- α-cristobalite SiO2 (101) with silanol number αOH = 4.9 nm⁻² (single silanols), C atom (in C8H14HfNO; bonded to H, 2 C and Hf; one of 5 alike) of the adsorbed product of the step O-Hf(C5H5)(NMe2)2* + MeOH → O-Hf(C5H5)(NMe2)(OMe)* + HNMe2 (earlier: HfCp(NMe2)3 binds at O-H and loses NMe2 as HNMe2), at a coverage of 0.61/nm²: HSE06 ΔSCF on r2SCAN+rVV10 geometries (remark: not checked against measurements; the product may have lower forms) C 1s core-level shift (CLS) referenced to the C atom with H, 2 C and Hf neighbors in an isolated HfCp(NMe2)3 molecule 0.35 eV
- monoclinic HfO2(-111) hydroxylated to 2.3 bridged and 2.3 terminal OH groups/nm², C atom (bonded to 3 H and Ga; C-Ga 1.97 Å) of intact adsorbed GaMe3, at a coverage of 0.76/nm²: HSE06 ΔSCF on r2SCAN+rVV10 geometries (remark: not checked against measurements) chemical shift ΔEb of the C 1s core level relative to C with 3 H and one Ga as bonded neighbours in an isolated Ga(CH3)3 molecule -1.25 eV
- Si(100)-(2×1):H,OH with one of each on every dimer and all OH along the same edge of the row, C atom (in C5H8O2; bonded to 2 C and O) of reacted acetylacetone (enol) (inserted into a surface Si-Si bond), at a coverage of 0.85/nm²: r2SCAN ΔSCF on r2SCAN+rVV10 geometries (remark: not checked against measurements; other products may be lower) C 1s core-level binding energy shift ΔEB referenced to C bonded to O and 2 C in the free Hacac molecule (1.31, 1.38 and 1.49 Å from its heavy neighbors) -2.23 eV, initial-state part of the C 1s shift (relative to C bonded to O and 2 C in gaseous Hacac, 1.31, 1.38 and 1.49 Å from its heavy neighbours) -0.56 eV, final-state (screening) part of the C 1s shift (relative to C bonded to O and 2 C in gaseous Hacac, 1.31, 1.38 and 1.49 Å from its heavy neighbours) -1.67 eV
- Ru(0001)-p(2×2)-O (θ = 1/4, hcp sites), C atom (bonded to H and 2 C, and to Ru of the surface) of intact adsorbed Pt(MeCp)Me3, at a coverage of 0.99/nm²: RPBE ΔSCF on r2SCAN+rVV10 geometries (remark: not checked against measurements; partly dissociated, with a bond stretched by over 18%) core-level C 1s binding-energy shift (relative to C bonded to H, 2 C and Pt in gaseous Pt(MeCp)Me3, 1.41, 1.43 and 2.33 Å from its heavy neighbours, after adding the adsorbate-free surface's work function) -1.71 eV
- a-Al2O3 with OH coverage of 7.2 nm⁻², C atom (bonded to 4 C) of intact adsorbed tBuCOOH, at a coverage of 0.90/nm²: PBEsol ΔSCF on r2SCAN+rVV10 geometries (remark: not checked against measurements; one small patch, and a learned potential made the glass; the surface is metastable, as it has a lower form) core-level C 1s binding-energy shift (relative to C bonded to 4 C in gaseous tBuCOOH) -0.08 eV
- bare Mo(110), C atom (in C2H2; bonded to H and C, and to 3 Mo of the surface; one of 2 alike) of reacted C2H4 (split into C2H2 (on Mo) and 2 × H (on Mo)), coverage 0.89 per nm²: r2SCAN ΔSCF on r2SCAN+rVV10 geometries (remark: not checked against measurements; other products may be lower) ΔBE(C 1s) vs. C bonded to 2 H and C in C2H4(g) after adding Φ of the adsorbate-free surface -2.57 eV, initial-state contribution to the C 1s core-level shift relative to C bonded to 2 H and C in gas-phase C2H4 (work function of the adsorbate-free surface added) 1.48 eV, final-state contribution to the C 1s core-level shift relative to C bonded to 2 H and C in gas-phase C2H4 after adding the work function of the adsorbate-free surface -4.05 eV